Computed values

Formula, Symmetry, Case, Theory, Result
CuFeO3, Pnma, -, r2SCAN+U, bulk modulus 43 GPa
AsAu3Sr2, Fmmm, (102) surface, r²SCAN, surface energy 0.63 J/m²